DFT results

CaPd2Sn (100) (Pna2_1), 3.7 Å slab by r²SCAN => surface formation energy 1.0 J/m2